Computed values

Task: estimate the DFT-r2SCAN result for an In atom (bonded to 5 O; 3.88 Å from the defect) at interstitial H (charge +1; as a hydroxyl; nearest metals Zn at 2.4 Å, Zn at 2.5 Å, In at 2.7 Å, Ga at 3.5 Å and In at 3.6 Å) in low-density a-InGaZnO4 (ρ = 5.24 g/cm³) (remark: not checked against measurements; a learned potential made the glass; without the cell's charged background, about 0.2 eV higher per unit of positive charge; with the core hole its sign may differ).
Answer: ΔE_B(In 1s, initial state) with respect to the pristine-film In average 0.01 eV and In 1s BE shift (initial state only, same atom, defective minus pristine) 0.04 eV

Task: estimate the r2SCAN+rVV10 result for XeF2 on Ge(100)-(2×1) with each dimer atom capped by a single H (coverage 0.78 per nm², intact) (remark: not checked against measurements; at best metastable, as a reacted form is lower in r2SCAN+rVV10).
Answer: E_ad (negative values indicate attraction to the surface) -0.28 eV

Task: estimate the PBE0-D3(BJ)/SMD//B3LYP-D4 with no outer waters result for the aqueous conversion of [WO(O2)2(H2O)2] (distorted pentagonal bipyramidal, singlet, ligand bound by 4 O) to [WO(O2)2(H2O)] (pentagonal pyramidal, singlet, ligand bound by 4 O) (balanced by liquid water; ligand, in any protonation state: peroxide) (remark: not checked against measurements).
Answer: Gibbs energy change under standard-state conditions at 25 °C 7.6 kJ/mol

Q: What does optB88-vdW//r2SCAN+rVV10 give for the reaction RuCpEt(CO)2 → Ru(C5H5)(CO)2* + Et* (RuCpEt(CO)2 = dicarbonyl(cyclopentadienyl)(ethyl)ruthenium) on clean (111) facet of Cu (0.88 nm² cell) (remark: not checked against measurements)?
A: The reaction energy from the separated reactants to the adsorbed products is -1.15 eV.

Q: What does HSE06 (relaxed in HSE06) give for interstitial H in amorphous In-Ga-Zn-O with an In:Ga:Zn atomic ratio of 10:1:1 (177-atom sample no. 1, Fermi level at the conduction band minimum, against ½H2) (remark: a learned potential made the glass; not checked against measurements)?
A: The minimum formation energy among the sites for charge +1 is -1.85 eV and the minimum E_form over sites (q = -1, non-hydride structures omitted at q = -1) is 0.87 eV.

Q: What does optB88-vdW//rev-vdW-DF2 give for SiCl3(ads) on TiSi2(111) (C54 phase, Si termination) with a precoverage of 8.8 Si/nm² (1.36 nm² cell) (remark: the same calculation in rev-vdW-DF2 missed its lab check on clean surfaces)?
A: The formation energy w.r.t. HCl(g) + SiH4(g) + H2(g) is -3.31 eV and the ΔE_ads relative to the clean surface (positive = weaker adsorption) is 0.03 eV.

Task: estimate the optB88-vdW//r2SCAN+rVV10 result for the reaction N-H* + HfCl4 → N-HfCl3* + HCl at a full inhibitor layer of butanoic acid (bound by nPrCOOH + NH2* → C4H7O2* + NH3; 4.3 per nm²) on amorphous Si3N4 surface with 4.3 NH2 nm⁻² and 4.3 NH nm⁻² (1.16 nm² cell) (remark: not checked against measurements; its edge-sharing tetrahedra may be unusually reactive; one patch of a glass that a learned potential made; the slab has a lower form).
Answer: reaction energy from the separated reactants to the separated products -0.11 eV

Task: estimate the r2SCAN + T-matrix and Boltzmann transport result for O replacing P in zinc-blende gallium(III) phosphide (F-43m, no. 216) (charge -1, no free-carrier scattering, 1e20 defects/cm³) (remark: this method missed its lab check on dopants that give free carriers; the defect's scattering is probably a little low).
Answer: k_L (T = 300 K, boundary scattering length 20 nm) 5.93 W m-1 K-1, k_L (T = 300 K, boundary scattering length 100 nm) 12.4 W m-1 K-1 and k_L (T = 300 K, boundary scattering length 1000 nm) 23.4 W m-1 K-1

Q: What does r2SCAN+rVV10 give for the reaction MoO2Cl2 → MoO2Cl* + Cl* at a full inhibitor layer of 1,3-dimethylimidazol-2-ylidene (bound by IMe → C5H7N2* + ½ H2; 3.4 per nm²), less one molecule per cell, on clean TiN (100) facet (1.78 nm² cell)?
A: The Bader charge of the reacting Ti atom at the transition state is 1.84 e, the Bader charge of the reacting Mo atom at the transition state is 1.69 e and the Bader charge of the reacting Cl atom at the transition state is -0.73 e.

Q: What does DFT-r2SCAN give for oxygen-vacancy–hydrogen complex near the interface of an amorphous Al2O3 film on amorphous InGa3Zn2O8 (0.4 Å into the amorphous Al2O3 from interface 2) (remark: one site in one model; includes a wider rearrangement of the stack; not checked against measurements)?
A: The H binding energy at fixed charge state q = +1 (free-atom reference, positive = bound) is 3.85 eV.

Q: What does r2SCAN+rVV10 give for a 6-atom Rh cluster on monolayer 1T-SnS2 (lowest heaped or upright form)?
A: The minimum Rh–Rh distance within the cluster is 2.42 Å, the shortest distance to a surface S atom is 2.14 Å, the Σq_Bader over the cluster atoms is 0.72 e, the Σm_Hirshfeld over the cluster atoms (spin only) is 0.1 Bohr magnetons and the adhesion energy of the cluster to the support, without cluster relaxation energy (positive = attractive) is 11.96 eV.

Task: estimate the r2SCAN+rVV10 result for the reaction SiH4 → SiH3* + H* (dissociative adsorption) on unpassivated Ir(111) surface (1.02 nm² cell) (remark: other bonds change too).
Answer: change in the product's energy relative to the separated reactants on including ZPE -0.03 eV

Q: What does HISS give for the dangling bond of a carbon antisite (top-layer silicon site, bonded to three carbon atoms) near the polar-face 4H-SiC–SiO2 interface of model 4 (0.9 Å into the 4H-SiC from interface 1, the Si face, (0001), of 4H-SiC against SiO2, total charge 0, reaction: C• + HCl → C-Cl + H) (remark: one path at one site in one model; not checked against measurements)?
A: The E_a (forward) is 1.51 eV, the barrier height for the reverse reaction is 0.33 eV and the reaction energy, ΔE is 1.18 eV.

Task: estimate the HSE06 (relaxed in HSE06) result for interstitial O in amorphous Ga2O3 (at a site where it rests at charge 0 as a peroxide ion, with O bonded to Ga at 1.93 Å, Ga at 1.96 Å, and O bonded to Ga at 2.03 Å, Ga at 2.12 Å) (remark: a learned potential made the glass; not checked against measurements, and a related check on crystals missed; the RPA puts such levels lower in energy; one site in one model).
Answer: (2-/0) transition level below the conduction band 1.79 eV

Q: What does scalar-relativistic ωB97M-V give for a single gas-phase pair of neutral Ar and Ba atoms (lowest electronic state found, relative to the separate atoms) (remark: not checked against measurements)?
A: The energy relative to the separated atoms at R = 0.6 Å is 999.2 eV, the energy relative to the separated atoms at R = 0.7 Å is 608.2 eV, the energy relative to the separated atoms at R = 0.8 Å is 397.3 eV, the energy relative to the separated atoms at R = 0.9 Å is 271.0 eV, the energy relative to the separated atoms at R = 1 Å is 189.7 eV and the energy relative to the separated atoms at R = 1.1 Å is 133.4 eV.

Q: What does r2SCAN on HSE06 geometries give for P on Si's site in HfSiO4 (I41/amd) (charge 0, spin 1/2, about C2 symmetry, nucleus: Hf with 8 O at 2.11 to 2.28 Å, 3.72 Å from the atom with the most spin, mean of 2 alike) (remark: this charge is never the stable one)?
A: The spin density integrated over the atom's Voronoi cell is 0.006 electrons.

Task: estimate the PBE0-D3(BJ)/SMD//B3LYP-D4 result for the aqueous cleavage of the Si-O bond of Si(OH)-O at a bridgehead of the cage Si(OSiH2O)3SiH (a cluster model of SiO2) by H3PO4 (3 further explicit waters, etchant at 1 mol/L, associative path) (remark: this method missed its lab check).
Answer: Gibbs free energy barrier at 25 °C (largest rise from the reactants or any preceding minimum) 70.2 kJ/mol and decadic logarithm of the Eyring–Polanyi rate per bond in s⁻¹ at 25 °C with etchant at 1 mol dm⁻³ 0.5

Task: estimate the r2SCAN+rVV10 result for Zn single atom on free-standing graphene with a V_C defect whose 3 nearest-neighbour atoms are substituted by N (where it lands, in a periodic sheet of 71 atoms).
Answer: work function on the side with the atom 4.21 eV

Task: estimate the r2SCAN+rVV10 result for HF adsorbed on zinc-blende ZnS(110), with one H2S for each top Zn, a third of them split into SH and H (coverage 0.82 per nm², intact) (remark: the surface is metastable, as it has a lower form).
Answer: net Bader charge of the adsorbate -0.08 e and ΔE_vac on adsorption 0.14 eV

Task: estimate the DFT (LDA) result for rutile TiO2 ((110) film strained 25% of the way to the lattice of RuO2, space group Cmmm) (remark: not checked against measurements).
Answer: strain energy relative to the unstrained cell 7.1 meV per formula unit, average in-plane normal stress (positive in tension) 2.0 GPa, in-plane strain ε_∥ applied via the basal lattice parameter (> 0 for tension) -0.67 % and strain applied to the film plane via the c lattice parameter (tension positive) 1.35 %

Q: What does transition-state theory on rev-vdW-DF2//r2SCAN+rVV10 give for the reaction Mo(CO)6 → Mo(CO)5* + CO at a full inhibitor layer of butyltrihydroxysilane (bound by Si(nBu)(OH)3 + H* → SiC4H11O2* + H2O; 2.8 per nm²), less one molecule per cell, on a-SiO2 with an OH site density of 4.1 sites/nm² (1.45 nm² cell, gas at 10 Pa) (remark: not checked against measurements; an unconfirmed saddle; one patch of a glass that a learned potential made; the slab has a lower form; with estimated vibrations)?
A: The base-10 logarithm of the unimolecular rate constant from the adsorbed state in s⁻¹ at 250 °C is -1.1.

Task: estimate the r2SCAN+rVV10 result for Ta replacing Sb in tellurantimony (antimony tritelluride).
Answer: Bader charge of the Ta atom in charge state +2 1.49 e, Bader charge of the Ta atom in charge state +1 1.39 e and Bader charge of the Ta atom in charge state 0 1.32 e

Task: estimate the transition-state theory on HSE06-D3(BJ)//r2SCAN+rVV10 result for the reaction Si-H* + SiH4 → Si-SiH3* + H2 (ligand exchange on a hydrogen-ended surface) on H-terminated Si(100)-(2×1) with one H per dimer atom (1.18 nm² cell) (remark: not checked against measurements).
Answer: log10 of the reaction rate per free site (s⁻¹) from the gas phase at 1 Torr and 100 °C -26.4, log10 of the reaction rate per free site (s⁻¹) from the gas phase at 1 Torr and 200 °C -20.1, log10 of the reaction rate per free site (s⁻¹) from the gas phase at 1 Torr and 300 °C -16.0, log10 of the reaction rate per free site (s⁻¹) from the gas phase at 1 Torr and 400 °C -13.1, log10(k_f/s⁻¹) at 100 °C starting from the adsorbed pre-reaction complex -21.0 and log10(k_f/s⁻¹) at 200 °C starting from the adsorbed pre-reaction complex -14.0

Task: estimate the r2SCAN + SOC + Boltzmann transport with a constant mean free path result for ZrOs2 (P6_3/mmc, no. 194) (r2SCAN structure) (remark: the same calculation in r2SCAN missed its lab check).
Answer: weak-field ordinary Hall coefficient at 295 K with the magnetic field along the a axis -2.14 ×10⁻¹⁰ m³/C, R_H (ordinary, B → 0, B ∥ c, T = 295 K, negative if electron-like) -2.32 ×10⁻¹⁰ m³/C and ordinary Hall coefficient R_0 in the weak-field limit at 295 K, averaged over directions (negative for electron-like carriers) -2.20 ×10⁻¹⁰ m³/C